Calculated properties

Compound, Symmetry, Case, Method, Result
rhombohedral SbFeO3, "R3m, No. 160", -, PET-OMat-S (machine-learned potential), c44 11.82 GPa; Γ-point frequency of the computational cell's topmost phonon branch 680.7 cm-1; Hill-averaged Poisson ratio 0.366; vL (polycrystal) 4.397 km s⁻¹; aggregate shear-wave velocity VS 2.021 km s⁻¹; θD from elastic constants 282.8 K
rock-salt InN, Fm-3m, -, revPBE, Hill-averaged shear modulus GH 91.31 GPa; VRH Young's modulus 228.2 GPa; c11 235.8 GPa; c12 109.8 GPa; c44 117.1 GPa; Hill-averaged Poisson ratio 0.249
orthorhombic ordered Sc0.75In0.25N, "Cmmm, No. 65", "uniaxial [001] strain of +2%, laterally clamped", PBE, average nearest-neighbor distance ⟨dNN⟩ 2.265 Å; shortest In nearest-neighbour distance 2.338 Å; maximum distance from In to its first-shell neighbors 2.355 Å
orthorhombic In3GaAs3Bi, "Amm2, No. 38", -, r2SCAN+D3(BJ)-ATM, bulk modulus K 53 GPa